According to r²SCAN+D3(BJ), orthorhombic BiAuK2 in Cmcm, orthorhombic has a highest Γ-point phonon frequency of the simulation cell of 155.8 1/cm.